crystal	space group	system	functional	result
CaCu4In	F-43m	Ti substituting for Ca, 1 in 4	rVV10	DOS within ~0.4 eV of E$_F$ 0.401 states/eV per atom
La$_2$Pd$_4$Ga$_3$Al	P$\bar{4}$m2, no. 115	-	MS0	DOS within ~0.4 eV of E$_F$ 0.655 states/eV per atom
VSnS$_2$Se$_2$	P$\bar{3}$m1, no. 164	-	r2SCAN+D3(BJ)	DOS within ~0.4 eV of E$_F$ 0.316 states/eV per atom; degree of spin polarisation around E$_F$ 82.22 %; highest spin moment of any atom 1.369 Bohr magnetons
VSiSb	P4/nmm, no. 129	Mo-for-vanadium substitution, substitution level 1/8	WC	DOS within ~0.4 eV of E$_F$ 0.329 states/eV per atom
Ba$_2$Pt$_5$Si	I4mm, no. 107	Sn-for-Si substitution, substitution level 1/4	r2SCAN	DOS within ~0.4 eV of E$_F$ 0.344 states/eV per atom
BaMg$_2$Ga$_6$	Immm, no. 71	-	SOGGA	DOS within ~0.4 eV of E$_F$ 0.335 states/eV per atom
CaTi$_2$O$_4$	Cmcm, no. 63	Sn-for-Ti substitution, substitution level 1/12	r2SCAN	DOS within ~0.4 eV of E$_F$ 0.392 states/eV per atom
La$_8$SiSb$_5$Bi$_2$	Fmmm, no. 69	dopant pair: middle	vdW-DF-cx	DOS within ~0.4 eV of E$_F$ 0.455 states/eV per atom
La$_3$Pd	Cmcm, no. 63	-	PBEsol	DOS within ~0.4 eV of E$_F$ 1.273 states/eV per atom; G$_{Hill}$ 15.96 GPa; aggregate Young's modulus Y (VRH) 41.70 GPa; isotropic Poisson ratio (VRH) 0.306; v$_L$ (polycrystal) 2.777 km/s; aggregate shear-wave velocity V$_S$ 1.467 km/s
Ir$_5$Co$_9$	P3m1, no. 156	Au-for-Ir substitution (site 3 of 5), 20% Au substitution	BLYP	DOS within ~0.4 eV of E$_F$ 1.210 states/eV per atom; degree of spin polarisation around E$_F$ -17.64 %; total spin magnetic moment of the cell 14.79 Bohr magnetons; highest spin moment of any atom 1.643 Bohr magnetons
PbO$_2$	Pnma, no. 62	Te-for-Pb substitution, substitution level 1/8	OFR2	DOS within ~0.4 eV of E$_F$ 0.129 states/eV per atom
FePdNi	I4mm, no. 107	neutral Fe-site vacancy, 27-atom supercell	PBEsol	DOS within ~0.4 eV of E$_F$ 0.941 states/eV per atom; degree of spin polarisation around E$_F$ -49.96 %; total spin magnetic moment of the cell 31.29 Bohr magnetons; highest spin moment of any atom 2.945 Bohr magnetons
Hf$_3$ZrN$_3$	R3m, no. 160	-	r2SCAN+rVV10	DOS within ~0.4 eV of E$_F$ 0.419 states/eV per atom
YTi2Co2	I4/mmm	Fe substituting for Co, 1 in 10	LDA	DOS within ~0.4 eV of E$_F$ 0.894 states/eV per atom
TaNb$_7$N$_5$	Amm2, no. 38	neutral Nb-site vacancy (site 4 of 4), 26-atom supercell	PBEsol	DOS within ~0.4 eV of E$_F$ 0.469 states/eV per atom
Ta$_2$NbN$_3$	Amm2, no. 38	neutral Nb-site vacancy, 30-atom supercell	vdW-DF	DOS within ~0.4 eV of E$_F$ 0.206 states/eV per atom
Y$_3$Pd$_{12}$In	P4/mmm, no. 123	-	BEEF-vdW	DOS within ~0.4 eV of E$_F$ 0.579 states/eV per atom
Hf5MoN6	P-6m2	-	BEEF-vdW	DOS within ~0.4 eV of E$_F$ 0.405 states/eV per atom
Nb$_6$O	C2/m, no. 12	-	vdW-DF3-opt2	DOS within ~0.4 eV of E$_F$ 0.722 states/eV per atom
Y$_4$Fe$_4$InGa	C2/m, no. 12	-	SOGGA11	DOS within ~0.4 eV of E$_F$ 1.026 states/eV per atom
LiLaGe$_2$	Pnma, no. 62	neutral Ge-site vacancy (4-fold site), 32-atom supercell	HSE12s	DOS within ~0.4 eV of E$_F$ 0.254 states/eV per atom
B19 TiAu	-	Hf-for-Ti substitution, substitution level 1/16	HSE06	DOS within ~0.4 eV of E$_F$ 0.529 states/eV per atom; degree of spin polarisation around E$_F$ -3.64 %; total spin magnetic moment of the cell 20.55 Bohr magnetons; highest spin moment of any atom 1.228 Bohr magnetons
CaMg2Ir	Cmcm	Pb substituting for Mg, 1 in 16	r2SCAN+SOC	DOS within ~0.4 eV of E$_F$ 0.457 states/eV per atom
skutterudite LaRu$_4$As$_{12}$	-	Pt-for-Ru substitution, substitution level 1/8	r2SCAN+SOC	DOS within ~0.4 eV of E$_F$ 0.124 states/eV per atom
SrAuZn$_2$Sn	I4mm, no. 107	-	HSE06	DOS within ~0.4 eV of E$_F$ 0.316 states/eV per atom; G$_{Hill}$ 22.83 GPa; aggregate Young's modulus Y (VRH) 60.72 GPa; elastic stiffness coefficient c$_{11}$ 107.6 GPa; elastic stiffness coefficient c$_{12}$ 18.33 GPa; elastic stiffness coefficient c$_{13}$ 48.70 GPa
CoTl$_2$GeO$_6$	R3, no. 146	Pb-for-Tl substitution (site 2 of 2), substitution level 1/8	HSE06	DOS within ~0.4 eV of E$_F$ 0.059 states/eV per atom; degree of spin polarisation around E$_F$ -40.58 %; total spin magnetic moment of the cell 13 Bohr magnetons; highest spin moment of any atom 2.702 Bohr magnetons
Sc$_3$ZrGe$_2$C$_2$	P3m1, no. 156	Ti-for-Zr substitution, substitution level 1/4	r2SCAN	DOS within ~0.4 eV of E$_F$ 0.273 states/eV per atom
LaSc$_2$Ga$_2$	I4/mmm, no. 139	-	optB88-vdW	DOS within ~0.4 eV of E$_F$ 1.029 states/eV per atom
Ca$_2$Co$_4$Ga$_5$Ge	P1, no. 1	well-separated dopants	HSE12	DOS within ~0.4 eV of E$_F$ 0.326 states/eV per atom
WC-type ZrTe	-	Na-for-Zr substitution, 4.17% Na substitution	r2SCAN	DOS within ~0.4 eV of E$_F$ 0.342 states/eV per atom
Ta$_3$Nb$_3$W$_2$C$_4$	P3m1, no. 156	-	r2SCAN+SOC	DOS within ~0.4 eV of E$_F$ 0.343 states/eV per atom
A15 V3Au	Pm-3n	As substituting for Au, 1 in 8	MS-PBEl	DOS within ~0.4 eV of E$_F$ 1.198 states/eV per atom